compound	symmetry	system	method	remark	result
PtCdAg3	Cm	-	PET-OMat-S (machine-learned potential)	-	shear sound speed (polycrystalline) 1.530 km s⁻¹; elastic Debye temperature θD 196.9 K
Sr₄Sb₃	I4̄3d	neutral point defect Sb_Sr, supercell of 28 atoms, under strontium-rich conditions	SevenNet-0 (machine-learned potential)	-	formation enthalpy 4.11 eV
Zr₄AuAs	P4/mcc	-	GGA-PBEsol	-	elastic constant C33 179.1 GPa; elastic constant C44 81.43 GPa; Hill-averaged Poisson ratio 0.300; polycrystalline longitudinal sound velocity 4.883 km s⁻¹; shear sound speed (polycrystalline) 2.609 km s⁻¹; elastic Debye temperature θD 320.2 K
MgTiCu₄In₂	P4/mmm	neutral point defect Vac_Cu, pure-element reservoirs, 32-atom supercell	HSE	doubtful: it includes the strain energy of another functional's geometry	formation enthalpy 0.50 eV
Mg₂SnSiAs₄	I4̄	point defect Ga_Mg (site 2 of 2), on 1 of 10 sublattice sites	HSE	doubtful: the k-mesh, or the interpolation on it, may be too coarse	ΔE_sub 1.59 eV
Mo₄ReS₈Se₂	Cm	2D form, 1L	r2SCAN+D3(BJ)	-	average nearest-neighbour interatomic distance 2.403 Å; distance between the outermost atomic planes 3.283 Å; unit-cell parameter a 5.573 Å; lattice constant b 16.10 Å
Cr₅Pt₃	Cmmm	-	BEEF-vdW	-	D(E) averaged from about 0.4 eV below to about 0.4 eV above EF 1.341 states/eV per atom; spin polarization P close to the Fermi level 2.88 %; largest local spin magnetic moment μ_spin 0.123 Bohr magnetons
Zr₆MoAg	C2/m	point defect Re_Mo, on 1 of 4 sublattice sites	MS1	-	D(E) averaged from about 0.4 eV below to about 0.4 eV above EF 1.022 states/eV per atom